formula	space group	case	functional	result
Pd5Ag2Bi	I4/mmm	-	SCAN+rVV10	mean density of states in a window of roughly ±0.2 eV centred on EF 0.453 states/eV per atom
YCo2Al2	I4/mmm	-	mBEEF	mean density of states in a window of roughly ±0.2 eV centred on EF 0.814 states/eV per atom
InB2N2Sb	P3m1	-	rev-vdW-DF2	mean density of states in a window of roughly ±0.2 eV centred on EF 0.160 states/eV per atom
CsCl-type NiTi	-	at 16 GPa	BEEF-vdW	mean density of states in a window of roughly ±0.2 eV centred on EF 1.369 states/eV per atom; avg. Fermi velocity vF 3.492 10⁵ m/s